## Ru2Al3 (I4/mmm), N migration by the interstitial mechanism, at the highest saddle for diffusion within the (001) plane, N next to 3 Al and 1 Ru
DFT (r2SCAN) results
lower N vibrational frequency ħω normal to the jump path in a rigid host lattice: 66 meV
upper local-mode energy ħω_⊥ of nitrogen transverse to the path (frozen host): 93 meV

## SiCO glass without hydrogen (carbon content 9 at.%, represented by Si₄₂C₁₀O₆₄), reaction Si-C + H2O → Si-OH + H-C of one molecule with one Si-C bond, at one 1.98 Å bond picked for a low product, with the attacked Si bonded to 3 O and 1 C, and the leaving C to 4 Si at angles of 108°, 108° and 120° to the bond
r²SCAN+rVV10 results
remark: not checked against measurements; the glass is a bond-switching model; other bonds change too
energy of the pre-reaction complex relative to the gas-phase molecule and the bare glass: -0.78 eV

## cubic CoSi₂ (#225), freestanding 1.24 nm (100) film, 9 atomic planes, Si termination on each side, ordered H adsorption on the top surface at 7.1 atoms nm⁻², [011] transport at 300 K
DFT (r2SCAN) results
remark: not checked against measurements
ballistic conductance divided by width (Gb/W): 13.1 G₀/nm
Sharvin conductance per unit cross section GSh/A: 0.819 ×10¹⁵ S/m²
per-area ballistic conductance ratio (G/A)/(G/A)_bulk: 1.03
relative conductivity σ/σ_bulk (constant-τ approximation, same τ for both): 0.869
ballistic conductance relative to the clean film along the same crystal direction: 0.983

## Al (Fm-3m), F migration by the interstitial mechanism, path: the lowest for long-range travel
RPBE results
remark: the same calculation in PBEsol missed its lab check
lowest principal value of the migration dipole tensor, P_saddle − ⟨P_ground⟩ with the ground state averaged over its orientations (positive when it dilates the lattice): 1.1 eV
intermediate principal value of the saddle-point elastic dipole tensor relative to the orientation-averaged ground state (positive = expansive): 2.3 eV
largest eigenvalue of ΔPij = Pij(saddle) − ⟨Pij(ground state)⟩ averaged over orientations (positive for lattice expansion): 2.4 eV

## t-phase HfO₂ (P42/nmc) doped with 6.25% Sc (cation-site basis) and 3.12% F (anion-site basis), σ = 0, single SQS configuration, Hf₃₀Sc₂O₆₂F₂
r²SCAN+rVV10 results
remark: not checked against measurements
⟨ε∞⟩: 4.68

## pristine Co(0001), surface Co atom (bonded to 9 Co, and to Si of the adsorbate; level with the adsorbate-free surface's top heavy atom; one of 3 alike) beside reacted SiH2I2 (split into SiH (on Co), H (on Co) and 2 × I (on Co)), θ = 1.19 nm⁻²
r²SCAN+rVV10 results
remark: other products may be lower
min. Co-Co bond distance: 2.39 Å
length of the longest cobalt–cobalt bond: 2.52 Å
Co–Si(ads) bond length: 2.26 Å

## pristine Au(111), ordered monolayer of the thiol C8H18S (R-SH → RS* + ½ H2, R = octyl), 4.58 molecules/nm², 1 per cell
rev-vdW-DF2 results
remark: this kind of calculation missed its lab check; without the metal adatoms that real thiolates bind; such tilts were far too large; without the herringbone reconstruction
θ_tilt of the chains (vs surface normal): 37 deg

## reaction cod* + O* → cyclo[CH2CH2CHCHCH2CHCHCH]* + OH* on Rh(211), cod: 1,5-cyclooctadiene
rev-vdW-DF2 results
remark: this method missed its lab check
activation energy relative to the separately adsorbed reactants: 1.50 eV

## one Cd atom on free-standing pristine monolayer 1T-SnS2, where it lands
r²SCAN+rVV10 results
Cd Bader charge: 0.56 e
Hirshfeld atomic spin moment, Cd: 0.00 Bohr magnetons
N↑ − N↓: 0 Bohr magnetons
shortest Cd-S distance: 2.72 Å

## vacancy-compensated Er-doped Pca2₁ ZrO₂, Er on 18.8% of cation sites and vacancies on 4.69% of O sites, zero external stress, one Zr₂₆Er₆O₆₁ SQS supercell, one domain, index 1 for the long axis and 3 for the polar axis, pointing along P relative to fluorite
hybrid DFT (HSE06) results
remark: not checked against measurements; the polar phase is strongly distorted; a more distorted form of the stress-free polar phase is lower
piezoelectric coefficient d33: 0.3 pm/V
piezoelectric coefficient d31: 2.5 pm/V
piezoelectric coefficient d32: -1.4 pm/V
piezoelectric coefficient d15: 4.5 pm/V
piezoelectric coefficient d24: 12.3 pm/V
thin-film piezoelectric coefficient d33,f along c, substrate-clamped: 0.39 pm/V

## clean m-HfO₂(1̄11), C atom (bonded to 3 H and Si; one of 3 alike) of intact adsorbed SiMe3(NMe2), θ = 0.76 nm⁻²
r²SCAN+rVV10 results
d(C–H): 1.09 Å
d(C–Si): 1.87 Å
z − z(top heavy atom of the adsorbate-free surface): 4.3 Å

## gaseous SeH(NH2), name: amidohydridoselenium
ωB97X-D3(BJ) results
ZPVE: 0.934 eV
lowest vibrational frequency in the harmonic approximation: 461 cm⁻¹
maximum harmonic vibrational wavenumber: 3660 cm⁻¹

## perovskite CaTiO3 with 1 Ti vacancy and 2 O vacancies in 8 formula units, lowest arrangement found, stress-free, space group P1, pseudocubic axes a ≤ b ≤ c
r²SCAN+rVV10 results
remark: not checked against measurements; includes local shifts around the defects
average polar displacement of Ti along a: 0.063 Å
average polar displacement of Ti along b: 0.041 Å
mean Ti polar displacement ⟨uc⟩: 0.001 Å

## the reaction Rh(CH2CHCH2)2* → Rh(CH2CHCH2)(CH2CHCH)* + H* on Si-terminated MnP-type RhSi(011) (axes b < a < c)
harmonic transition-state theory on rev-vdW-DF2 results
remark: this method missed its lab check on barriers
log₁₀ of the forward rate constant kf (s⁻¹) at 200 °C: 6.2
log₁₀ of the forward rate constant kf (s⁻¹) at 300 °C: 7.3
log₁₀ of the forward rate constant kf (s⁻¹) at 400 °C: 8.1
log10 of the reverse rate constant in s⁻¹ at 300 °C, per site at unit coverages: 5.6

## wurtzite Al0.75Sc0.25N with Ca on 4.17% of the cation sites and Hf on 4.17% of the cation sites, stress-free, one quasi-random Al32Sc12Hf2Ca2N48 cell
DFT (r2SCAN) results
remark: not checked against measurements
cell length a: 3.274 Å
c-axis lattice parameter: 5.037 Å

## monoclinic (P21/c) HfO₂ with Al on 6.25% and Ce on 3.12% of cation sites and compensating vacancies on 1.56% of O sites, σ = 0, single SQS configuration, Hf₂₉Al₂CeO₆₃
r²SCAN+rVV10 results
unit-cell angle β: 99.1 deg
volume per cation: 34.08 Å^3